Simulation summary

- Mg3CdF8 (Pm-3m): GLLB-SC computed band gap 8.5 eV
- monoclinic In3NPAs (Cm), +1.6% uniaxial strain parallel to [001]: DFT-PBE computed band gap 0.0 eV
- monoclinic Bi2RuFeO6 (C2/m): HSE03 computed band gap 0.0 eV
- orthorhombic ordered LiCl0.75Br0.25 (Cmmm): HSE06@PBE computed band gap 6.6 eV
- tetragonal YSi2TaO8 (I-4m2): HSEsol computed band gap 5.2 eV
- NaLaHf2O6 (P4/mmm), at 9 GPa: PBE0 computed band gap 5.9 eV
- cubic Si7C (P-43m), +1% uniaxial strain parallel to [001]: GFN1-xTB (tight binding) computed band gap 0.0 eV
- CoPtAl2 (P4/mmm), on the lattice of CoNiAl2: DFT-PBE computed band gap 0.0 eV